When TaWSSe₃ (Cm) is calculated with HSE06+D3(BJ), the density of states within about 0.4 eV of the Fermi energy is 0.277 states/eV per atom.